First-principles data

At the SevenNet-l3i5 (machine-learned potential) level, HfZrTiMnAl3 [P3m1] shows a bulk modulus of 116 GPa.